Simulation summary

PBEsol gives W4Ru5Ag [C2/m, No. 12] a lowest optical phonon at the zone centre (negative if imaginary) of 76.42 cm⁻¹.
PET-OMat-S (machine-learned potential) gives Sr2CoPt3Si4 [P-4m2, No. 115] a lowest optical phonon at the zone centre (negative if imaginary) of 66.96 cm⁻¹.
PBEsol predicts that MnFe3PtPd [Pmm2, No. 25] (remark: doubtful) has a lowest optical phonon at the zone centre (negative if imaginary) of 78.42 cm⁻¹.
SevenNet-0+D3(BJ) (machine-learned potential) gives In5AsSb4 [I-4] a lowest optical phonon at the zone centre (negative if imaginary) of 44.47 cm⁻¹.
r²SCAN predicts that half-Heusler MgCuSb has a lowest optical phonon at the zone centre (negative if imaginary) of 165.9 cm⁻¹.
BEEF-vdW gives Sr2TeI2 [R-3m] a lowest optical phonon at the zone centre (negative if imaginary) of 40.43 cm⁻¹.
PBEsol predicts that ordered Hf0.5Zr0.5O2 [I41/a, No. 88] has a lowest optical phonon at the zone centre (negative if imaginary) of 86.10 cm⁻¹, a mean electronic relative permittivity of 5.366, a long-wavelength refractive index (mean over directions) of 2.316 and a birefringence (extraordinary less ordinary index) of -0.116.
HISS gives CaFeCoC2 [I-4m2, No. 119] a lowest optical phonon at the zone centre (negative if imaginary) of 128.1 cm⁻¹.